Ca$_5$AuGa$_4$ [No. 123] by r2SCAN => calculated VBM–CBM gap 0.0 eV
Ti$_3$Ta$_3$Pt$_2$ [No. 155] by r2SCAN => avg. Bader charge (Ti) 1.19 e, avg. Bader charge (Ta) 0.43 e, avg. Bader charge (Pt) -2.44 e